Q: What does HSE06 give for Al2AsP [Pna21, no. 33]?
A: The theoretical band gap is 2.52 eV.

Task: estimate the HSE06 result for RbInTe2 [I4/mcm, no. 140].
Answer: theoretical band gap 1.88 eV

Task: estimate the r²SCAN result for NaCaZrNbO6 [P21, no. 4].
Answer: volume 12.3 Å³/atom

Q: What does r²SCAN give for Heusler Rh2MnSn (111)?
A: The work function is 3.96 eV.

Task: estimate the the study of adsorption in HSE06+D4 (starting from r2SCAN's structures) result for the (001) surface of Nb3Cu [P4/nmm].
Answer: adsorption energy of O by HSE06+D4 -1.49 eV

Task: estimate the optB86b-vdW result for iridium(IV) sulfide [P-3m1, no. 164].
Answer: theoretical band gap 0.00 eV
In the lab, IrS2 (Pnma) shows an optical gap of 0.9 eV (298 K).

Q: What does SCAN give for Ba2Ru3Ga8 [C2/m, no. 12]?
A: The magnetic moment is 0.00 μB/atom.

Q: What does r2SCAN+rVV10 give for Cs4HfO4 [Ibam, no. 72]?
A: The volume is 28.1 Å³/atom.

Task: estimate the r²SCAN result for KBa4GeSe4 [P-42m].
Answer: volume 36.3 Å³/atom

Q: What does r²SCAN give for Ca3Ge2 [P4/mbm, no. 127]?
A: The volume is 26.8 Å³/atom.

Q: What does r²SCAN give for Co32Si15B [Cm, no. 8]?
A: The shear modulus is 113 GPa and the Young's modulus is 290 GPa.

Q: What does r2SCAN+rVV10 give for Na2BaPb2TeSe3 [R3m, no. 160]?
A: The shear modulus is 19 GPa and the Young's modulus is 50 GPa.

Q: What does HSE06 give for GdAg8CuHg14B8Se32 [P-4, no. 81]?
A: The theoretical band gap is 0.69 eV.

Task: estimate the PBEsol result for ScTi5NbN7 [R-3m, no. 166].
Answer: density 5.83 g/cm³, energy above competing phases 26 meV/atom and states at Fermi level 0.32 per eV per atom

Q: What does r²SCAN give for Mg47Zn6OsN36 [P-6, no. 174]?
A: The volume is 12.4 Å³/atom.

Q: What does r²SCAN give for gadolinium orthoarsenate [P4/nbm, no. 125]?
A: The density is 6.83 g/cm³, the energy above competing phases is 45 meV/atom and the cohesive energy is 5.57 eV/atom.